DFT results

PBEsol gives Co at the Mn position in orthorhombic MnAl$_6$ (1-in-4 replacement) a ΔE$_{sub}$ of -0.4 eV.
r²SCAN gives Mg at the Ag position in chalcopyrite silver indium diselenide (1-in-8 replacement) a ΔE$_{sub}$ of -1.4 eV.